Calculated properties

MACE-MPA-0 (machine-learned potential) gives monoclinic MgSrBaAs2 (Cm, No. 8) a B0 of 36 GPa.
PET-OMat-S (machine-learned potential) gives orthorhombic GaAlCaTe4 (Ama2, No. 40) a B0 of 24 GPa.
DFT-PBEsol predicts that triclinic WScLu5O12 (P1, No. 1) has a B0 of 163 GPa.
DFT-PBEsol gives hexagonal WTaCN (P-6m2, No. 187) a B0 of 369 GPa.
PET-OMAD-S (machine-learned potential) gives B5Al3P5As3 (P3m1) a B0 of 109 GPa.
DFT-PBEsol gives cubic Cd2Ba (Fd-3m, No. 227) a B0 of 34 GPa.
DFT-HSE06 predicts that cubic IrKCs2H6 (Fm-3m, No. 225) has a B0 of 23 GPa.
PET-MAD-S 1.6 (machine-learned potential) predicts that KInSe (Cmcm) has a B0 of 27 GPa.
PET-OMat-S (machine-learned potential) gives tetragonal GaHf2Ti (P4/mmm, No. 123) a B0 of 106 GPa.
DFT-PBEsol gives Zr3Pd4BiAs3 (I222) a B0 of 115 GPa.
SevenNet-0 (machine-learned potential) predicts that cubic Mn4TiSc (F-43m, No. 216) has a B0 of 183 GPa.
DFT-HSE06 gives tetragonal Ga2SiS (I-42d, No. 122) a B0 of 68 GPa.
DFT-HSE06 predicts that NiAuBi2 (P-3m1) has a B0 of 89 GPa.
DFT-HSE06 predicts that cubic Lu3MgO (Pm-3m, No. 221) has a B0 of 76 GPa.
SevenNet-l3i5 (machine-learned potential) gives tetragonal Ga5AlCo4Pt2 (I4/mmm, No. 139) a B0 of 184 GPa.
DFT-PBEsol predicts that rhombohedral AlGaO3 (R3c, No. 161) has a B0 of 230 GPa.